With DFT (r2SCAN), we obtain for TaVO5 (P-1) (remark: without LO-TO splitting) an ω_max(Γ) of 958 1/cm.
Calculations on PbCd2ZnSe4 (#6) with hybrid DFT (HSE06) (remark: without LO-TO splitting) yield an ω_max(Γ) of 208 1/cm.
Calculations on HfFe4Pd (F-43m) with DFT (PBEsol) (remark: without LO-TO splitting) yield an ω_max(Γ) of 373 1/cm.
With hybrid DFT (HSE06), we obtain for Mg3MoN4 (#31) (remark: without LO-TO splitting) an ω_max(Γ) of 910 1/cm.
With BEEF-vdW, we obtain for YPd (#63) (remark: without LO-TO splitting) an ω_max(Γ) of 163 1/cm.
Calculations on Mg3BN3 (P4/mmm) (-1% uniaxial strain along [001]) with DFT (r2SCAN) (remark: without LO-TO splitting) yield an ω_max(Γ) of 1787 1/cm.
Calculations on MgLa2N2 (I4/mmm) with DFT (PBEsol) (remark: without LO-TO splitting) yield an ω_max(Γ) of 404 1/cm.
Calculations on KMnTe2 (#119) with PET-OMat-S (machine-learned potential) (remark: without LO-TO splitting) yield an ω_max(Γ) of 206 1/cm.
With DFT (r2SCAN), we obtain for Ti3CuZn2 (#123) (remark: without LO-TO splitting) an ω_max(Γ) of 253 1/cm.
Calculations on Ti2Ru3PtAl2 (#123) with DFT (PBEsol) (remark: without LO-TO splitting) yield an ω_max(Γ) of 394 1/cm.
With MACE-MPA-0 (machine-learned potential), we obtain for Ba3Ca3Bi2SbH3 (#155) (pressurized to 2 GPa) (remark: without LO-TO splitting) an ω_max(Γ) of 761 1/cm.
Calculations on WGe2 (I4/mmm) (+1.5% uniaxial strain along [100], other dimensions held) with DFT (r2SCAN) (remark: without LO-TO splitting) yield an ω_max(Γ) of 269 1/cm.